| Crystal | Space group | Method | Result |
|---|---|---|---|
| monoclinic Tl2TcI4Br2 | C2/m, no. 12 | r2SCAN+rVV10 | electron effective mass along b 0.73 m₀; me* at 12° from c 1.3 m₀; effective electron mass at 12° to the a* axis 3.9 m₀ |
| K11LiMn4O16 | I-42m | r2SCAN+U shifted to the HSE06 gap | n(0) 1.76; ion-clamped dielectric constant 3.09; optical constant n at 589 nm 1.80; long-wavelength birefringence 0.001; birefringence Δn at 589 nm 0.002; Abbe coefficient 22 |
| tetragonal Ce2PuO4Te | P4/mmm, no. 123 | r2SCAN+U | magnetization M 0.75 Bohr magnetons per atom |
| triclinic Bi25GaO39 | P1, no. 1 | r2SCAN meta-GGA | volume per atom 16.5 Å³/atom |